First-principles data

| crystal | symmetry | system | method | remark | highest-frequency Γ mode without LO–TO splitting [1/cm] |
|---|---|---|---|---|---|
| MgCdSSe | Pmm2 | -0.8% biaxial strain in the (010) plane | r2SCAN | without LO-TO splitting | 341 |